Calculated properties

compound  space group  method  result
AgGaSeS  I212121  r²SCAN  electron effective mass along [001] 0.15 m₀; electron m* (∥ a) 0.15 m₀; effective mass of electrons along the crystallographic b axis 0.16 m₀
Y2HgO4  C2/m  r²SCAN  electron m* at 14° relative to the a axis 0.82 m₀; effective mass of electrons along the crystallographic b axis 1.4 m₀; effective mass of electrons at an angle of 14° to the normal of the ab plane 4.1 m₀
NaCaP3O9  P-1  r²SCAN  electron m* at 5° relative to the a axis 0.49 m₀; electron effective mass along a direction 20° from [011] 0.53 m₀; electron effective mass along a direction 19° from [01−1] 0.60 m₀
CsIn(SO4)2  P-3, #147  r²SCAN  electron mass m* in the basal (ab) plane 0.71 m₀; electron effective mass along [001] 1.0 m₀
Ba5Si2N6  C2/m, #12  r²SCAN  effective mass of electrons along the crystallographic b axis 0.35 m₀; electron effective mass along a direction 28° from [101] 1.3 m₀; electron effective mass along a direction 9° from [10−1] 4.9 m₀
PbAl2(SeO3)4  P1, #1  r²SCAN  electron effective mass along a direction 27° from [110] 0.83 m₀; electron effective mass along a direction 12° from [1−11] 1.3 m₀; electron effective mass along a direction 16° from [011] 6.4 m₀
BaHgO2  P6322, #182  r²SCAN  electron mass m* in the basal (ab) plane 0.80 m₀; electron effective mass along [001] 0.38 m₀
Na2O2·8H2O  C2/c, #15  r2SCAN+rVV10  me* (19° from [001]) 2.2 m₀; electron effective mass perpendicular to that direction 0.59 m₀
FrUSbO6  Imma, #74  r²SCAN  effective mass of electrons along the crystallographic b axis 12 m₀
W4MoO12  P1  r2SCAN+U  electron effective mass along a direction 3° from [1−10] 0.49 m₀; electron effective mass along a direction 10° from [11−1] 0.76 m₀; electron effective mass along a direction 10° from [111] 2.8 m₀
C18H8B2N4S4  P-1, #2  r2SCAN+rVV10  me* at 7° from b 3.7 m₀; effective mass of electrons at an angle of 12° to the normal of the ab plane 13 m₀; conduction-band effective mass 2° off the bc-plane normal 40 m₀
Dy2OS2  P21/c, #14  r²SCAN  effective mass of electrons along the crystallographic b axis 1.3 m₀; me* (12° from [001]) 2.4 m₀; conduction-band effective mass 12° off the bc-plane normal 11 m₀
Rb2AgNp3S8  P1, #1  r2SCAN+rVV10  conduction-band effective mass 20° off the bc-plane normal 1.8 m₀; me* at 18° from b 7.5 m₀
Tl3La2US6  C2/m  r2SCAN+rVV10  conduction-band effective mass 2° off the bc-plane normal 1.0 m₀; effective mass of electrons along the crystallographic b axis 1.8 m₀; me* (2° from [001]) 3.0 m₀
ZnMnF5  C2/c, #15  r2SCAN+U  electron effective mass along [101] 1.9 m₀; effective mass of electrons along the crystallographic b axis 2.0 m₀; electron effective mass along a direction 7° from [10−1] 25 m₀
GdY7O12  I212121, #24  r²SCAN  electron m* (∥ a) 0.61 m₀; electron effective mass along [001] 0.63 m₀; effective mass of electrons along the crystallographic b axis 0.65 m₀